DFT results

## CoRuLaB2 (space group I-4m2, no. 119)
r2SCAN results
E_form: -0.49 eV per atom

## MoHf2Ti2C5 (space group R-3m, no. 166)
optB88-vdW results
mean density of states in a window of roughly ±0.4 eV centred on E_F: 0.248 states/eV per atom

## TaBiCa2O6 (space group R-3, no. 148), substitutional Zr on the Bi site, 1 in 4
MS-B86bl results
calculated width of the largest electronic gap close to E_F: 2.335 eV
calculated HOMO-LUMO energy gap ΔE_HL: 0.000 eV

## Pd5V3 (space group Cmmm, no. 65)
r2SCAN results
length of lattice vector a: 7.697 Å
b lattice parameter: 7.816 Å
unit cell dimension c: 3.758 Å

## Cu5Pd (space group Cmmm, no. 65)
EV93 results
calculated E_g: 0.00 eV

## thortveitite-type Sc2Ge2O7 (space group C2/m, no. 12), substitutional Li on the Ge site, 12.5% Li
r2SCAN0 results
calculated width of the largest electronic gap close to E_F: 2.962 eV
calculated HOMO-LUMO energy gap ΔE_HL: 2.851 eV
net magnetic moment of the simulation cell (spin only): 3 μ_B
largest local spin magnetic moment μ_spin: 0.705 μ_B

## Sn4CuAu2Co (space group P2/m, no. 10), substitutional Cd on the Cu site, 1 in 4
HSE06 results
substitutional energy: 0.91 eV

## Al4Cr3MnB4 (space group Cm, no. 8)
r2SCAN results
remark: doubtful: it includes the strain energy of another functional's geometry
ΔH_mix relative to MnAlB (Cmmm) and CrAlB (Cmmm): 1.751 meV atom⁻¹

## Ga2CoZr (space group Cmcm, no. 63), neutral Ga-on-Co antisite defect, 32-atom cell, from the pure elements
HSE06 results
remark: doubtful: it includes the strain energy of another functional's geometry
ΔE_f: -0.42 eV

## In7Rh4Y3 (space group P-1, no. 2), neutral Rh-on-In antisite defect (site 2 of 4), 28-atom cell
r2SCAN results
mean density of states in a window of roughly ±0.4 eV centred on E_F: 0.547 states/eV per atom

## AgRbH2Br4 (space group I222, no. 23), substitutional S on the Br site, 1 in 16
HSE06 results
calculated width of the largest electronic gap close to E_F: 2.854 eV
calculated HOMO-LUMO energy gap ΔE_HL: 1.031 eV
net magnetic moment of the simulation cell (spin only): 1 μ_B
largest local spin magnetic moment μ_spin: 0.226 μ_B

## Sn4HfS6Se4 (space group P3m1, no. 156)
HSE06+D3(BJ) results
calculated width of the largest electronic gap close to E_F: 0.984 eV
calculated HOMO-LUMO energy gap ΔE_HL: 0.984 eV